## La₂YInO (P4/mmm)
r²SCAN+rVV10 results
E_f: -1.59 eV per atom

## AlZr₄S₈ (F-43m)
r2SCAN results
E_f: -1.69 eV per atom

## Cs₂SeF₆ (P-3m1)
r2SCAN results
E_f: -2.40 eV per atom

## CoClF₂ (P-1)
r²SCAN+U+rVV10 results
E_f: -1.67 eV per atom

## AcBeGeH (P3m1)
r2SCAN results
E_f: -0.68 eV per atom

## Na₃Fe₂Se₄ (Pnma)
r2SCAN results
E_f: -0.93 eV per atom

## La₃Au₂Al₄ (C2/m)
r2SCAN results
E_f: -0.66 eV per atom

## Fe₆CoPt₅ (Immm)
r2SCAN results
E_f: -0.28 eV per atom